- Zn₂STe (P3m1), under biaxial strain of -2.25% in the (112̄0) plane: DFT (LDA) energy relative to the unstrained cell 8.807 meV/atom, mean in-plane stress, positive in tension -2.705 GPa
- NiAgIn₃ (P3m1), under biaxial strain of +1% in the (101̄0) plane: PW91 density of states within about 0.2 eV of the Fermi level 0.302 states/eV per atom
- Ni₆BSi₂ (P6̄2m), +1% (0001) biaxial strain, out-of-plane dimension fixed: DFT-PBE mean distance to the nearest neighbour 2.251 Å, shortest distance from Ni to its first shell of neighbours 2.079 Å, longest distance from Ni to its first shell of neighbours 2.855 Å
- Cd₃HgZnS₅ (Cm): DFT-PBEsol (remark: without LO-TO splitting) highest zone-center phonon 306 cm⁻¹
- Sc₄AlGaN₆ (C2): PET-OMAD-S (machine-learned potential) shear modulus (Hill average) 133.3 GPa, Young's modulus (Hill average) 330.9 GPa
- InGaSe₂ (P4/mmm): PET-MAD-S 1.6 (machine-learned potential) (remark: without LO-TO splitting) highest zone-center phonon 157 cm⁻¹
- Ta₂WMoSe₈ (Imm2): r2SCAN+rVV10 calculated band gap 0.00 eV
- Sn₄S₃Se₄Te (P3m1), uniaxially strained by +1.5% along [0001]: r2SCAN+D3(BJ) volume 26.1 Å³ per atom
- IrCu (P6̄m2): DFT-PBEsol resistivity times mean free path, ρλ (mean over directions) 6.430 10⁻¹⁶ Ω m², resistivity times mean free path, ρλ (in the basal plane) 5.900 10⁻¹⁶ Ω m², resistivity times mean free path, ρλ (along c) 7.838 10⁻¹⁶ Ω m², Poisson's ratio (Hill average) 0.340, longitudinal speed of sound in a polycrystal 4.922 km/s, transverse speed of sound in a polycrystal 2.425 km/s
- Ca2NH (P-3m1), +1.5% shear strain between [11-20] and [1-100]: DFT-PBE mean distance to the nearest neighbour 2.468 Å, shortest distance from H to its first shell of neighbours 2.707 Å, longest distance from H to its first shell of neighbours 2.728 Å
- SnSi3O8 (P3m1): hybrid DFT (HSE06) calculated band gap 5.05 eV
- W₃O₅Se₄ (Amm2), at a pressure of 1.5 GPa: rev-vdW-DF2 volume 21.4 Å³ per atom